the dissociation of Al(N(CH3)2)(C2H5)2* into Al(C2H5)2* and N(CH3)2* on Al-terminated Al3Ta(110) was studied in optB88-vdW//rev-vdW-DF2 (remark: the same calculation in rev-vdW-DF2 missed its lab check), where its activation energy from the adsorbed reactant equals 0.83 eV and its transition-state energy relative to the gas-phase reactant equals -1.27 eV.
CH3CHC(O)CHCHCHCH(ads) → CH3CHC(O)CHCHCHC(ads) + H(ads) on the Ir(111) surface was studied in r2SCAN+rVV10//rev-vdW-DF2 (remark: the same calculation in rev-vdW-DF2 missed its lab check), where its activation energy from the adsorbed reactant equals 0.51 eV.
Within r2SCAN+rVV10//rev-vdW-DF2, the reaction Co(acac)2* → Co(CH3C(O)CHC(CH2)O)(acac)* + H* on Co/Si-terminated CoSi(100) (acac: acetylacetonate) (remark: the same calculation in rev-vdW-DF2 missed its lab check; may be bound too weakly, as this method favours another spin; the slab's lower magnetic state isn't used) is found to have an activation energy from the adsorbed reactant of 0.55 eV and a transition-state energy relative to the gas-phase reactant of -2.26 eV.
the dissociation step *CNH → *NH + *C on the (0001) facet of Co was studied in optB88-vdW//rev-vdW-DF2 (remark: the same calculation in rev-vdW-DF2 missed its lab check), where its activation energy from the adsorbed reactant equals 1.27 eV.
Within RPBE//rev-vdW-DF2, PO* → O* + P* on Al-terminated θ-CuAl2(001) (remark: the surface itself rearranges) is found to have an activation energy from the adsorbed reactant of 0.49 eV.
Within RPBE//rev-vdW-DF2, the elementary step CHNH* → CNH* + H* on the Ni-terminated (100) surface of δ-Ni2Si (axes b < a < c) is found to have an activation energy from the adsorbed reactant of 0.92 eV.
the reaction Al(acac)I* → AlI* + acac* on Al/Rh-terminated RhAl(110) (acac: acetylacetonate) was studied in r2SCAN+rVV10//rev-vdW-DF2 (remark: the same calculation in rev-vdW-DF2 missed its lab check; a pose with a barely broken bond is lower), where its activation energy from the adsorbed reactant equals 1.93 eV.
CH3OH* dissociation to CH3* + OH* on Si-terminated WSi2(112) (tetragonal phase) was studied in rev-vdW-DF2 (remark: this method missed its lab check; a structure isn't fully relaxed), where its activation energy from the adsorbed reactant equals 0.83 eV and its transition-state energy relative to the gas-phase reactant equals 0.12 eV.
Within rev-vdW-DF2, Rh(CH2CHCH2)3* → Rh(CH2CHCH2)2* + CH2CHCH2* on Rh(111) precovered with 10.2 O atoms/nm² (1.57 nm² cell) (remark: this method missed its lab check on clean surfaces' barriers; the path may rise further; only an estimate, as no saddle converged) is found to have an activation energy from the adsorbed reactant of 0.15 eV.
Within r2SCAN+rVV10//rev-vdW-DF2, the reaction SiH4* → SiH3* + H* on Si-terminated tetragonal MoSi2(112) precovered with 4.0 N(CH3)2 per nm² (1.24 nm² cell) (remark: the same calculation in rev-vdW-DF2 missed its lab check on clean surfaces' barriers; the saddle has no imaginary mode on a rigid slab) is found to have an activation energy from the adsorbed reactant of 0.85 eV, a transition-state energy relative to the gas-phase reactant of 0.60 eV and a coverage-induced shift of the transition-state energy from its clean-surface value, both relative to the gas phase of 0.44 eV.
Within rev-vdW-DF2, the reaction Rh(Me-amd)(CO)* → Rh(Me-amd)* + CO* on Si-terminated MnP-type RhSi(011) (axes b < a < c) (Me-amd: N,N'-dimethylacetamidinate) (remark: this method missed its lab check) is found to have an activation energy from the adsorbed reactant of 1.22 eV.
Within r2SCAN+rVV10//rev-vdW-DF2, the decomposition of adsorbed Ti(CH3C(CH3)O) to an adsorbed Ti atom and adsorbed CH3C(CH3)O on the Al-terminated (110) surface of Al3Ti (remark: the same calculation in rev-vdW-DF2 missed its lab check; may include the slab's own magnetism) is found to have an activation energy from the adsorbed reactant of 1.54 eV.
Within r2SCAN+rVV10//rev-vdW-DF2, the decomposition CH2CHC* → CHCHC* + H* over Si-terminated IrSi(011), indexed with b < a < c (remark: the same calculation in rev-vdW-DF2 missed its lab check) is found to have an activation energy from the adsorbed reactant of 0.78 eV.
the reaction C2H5* → CH3CH* + H* on Si-terminated ZrSi2(021) (axes c < a < b) was studied in RPBE//rev-vdW-DF2, where its activation energy from the adsorbed reactant equals 1.14 eV.
Within optB88-vdW//rev-vdW-DF2, the splitting of surface-bound SiH3I into adsorbed SiH3 and one iodine adatom on the silicon-terminated (111) face of C54-structure TiSi2 precovered with 15.4 extra silicon atoms per square nanometer (1.36 nm² cell) (remark: the same calculation in rev-vdW-DF2 missed its lab check on clean surfaces' barriers; the surface itself rearranges; the layer is metastable) is found to have an activation energy from the adsorbed reactant of 0.49 eV and a transition-state energy relative to the gas-phase reactant of -0.09 eV.
the reaction TiCpNCl* → TiNCl* + (Cp)* on N/Ti-terminated TiN(100) was studied in r2SCAN+rVV10//rev-vdW-DF2 (remark: the same calculation in rev-vdW-DF2 missed its lab check; DFT didn't follow the whole path), where its activation energy from the adsorbed reactant equals 1.30 eV.
the fragmentation of adsorbed CH3N(CH3)CH2CN(CH2)CH3 into CH3N(CH2)CCH2 and N(CH3)2 adspecies on Si-terminated NiSi2(111) was studied in optB88-vdW//rev-vdW-DF2 (remark: the same calculation in rev-vdW-DF2 missed its lab check), where its activation energy from the adsorbed reactant equals 0.53 eV.
Within optB88-vdW//rev-vdW-DF2, RuH(PF3)2(ads) → Ru(PF3)2(ads) + H(ads) on the Ru(0001) surface (remark: the same calculation in rev-vdW-DF2 missed its lab check; a bond is so stretched that an adsorbate may be little more than its pieces; a ligand is bound by another atom than usual) is found to have an activation energy from the adsorbed reactant of 0.28 eV.
Within r2SCAN+rVV10//rev-vdW-DF2, on Mo(110), the step SiHOC(CH3)(CHC(CH3)(O))(a) → acac(a) + SiH(a) (acac: acetylacetonate) (remark: the same calculation in rev-vdW-DF2 missed its lab check) is found to have an activation energy from the adsorbed reactant of 0.05 eV.
breakdown of Al(C2H5)2I already adsorbed on Al/Sc-terminated Al3Sc(111) into Al(C2H5)I* and C2H5* was studied in r2SCAN+rVV10//rev-vdW-DF2 (remark: the same calculation in rev-vdW-DF2 missed its lab check; an adsorbate has partly split), where its activation energy from the adsorbed reactant equals 0.69 eV.
the reaction Ir(CH3C(O)CHC(CH2)O)(acac)* → Ir(acac)* + CH3C(O)CHC(CH2)O* on Al/Ir-terminated IrAl(110) (acac: acetylacetonate) was studied in optB88-vdW//rev-vdW-DF2 (remark: the same calculation in rev-vdW-DF2 missed its lab check; the barrier may be far too high, as the path may not begin at the reactant's lowest pose; DFT didn't follow the whole path), where its activation energy from the adsorbed reactant equals 1.57 eV.
Within optB88-vdW//rev-vdW-DF2, the reaction Mo(NH2)(CO)3* → Mo(NH2)(CO)2* + CO* on Mo/N-terminated β-Mo2N(001) (remark: the same calculation in rev-vdW-DF2 missed its lab check) is found to have an activation energy from the adsorbed reactant of 0.24 eV.
Within RPBE//rev-vdW-DF2, CH3CH2CHC(ads) → CH3CHCHC(ads) + H(ads) on Al-terminated RuAl(100) is found to have an activation energy from the adsorbed reactant of 0.99 eV.
the reaction CH3* → CH2* + H* on Si-terminated NbSi2(10-12) was studied in optB88-vdW//rev-vdW-DF2 (remark: the same calculation in rev-vdW-DF2 missed its lab check; the barrier may be too low, as DFT didn't follow the whole path), where its activation energy from the adsorbed reactant equals 0.94 eV.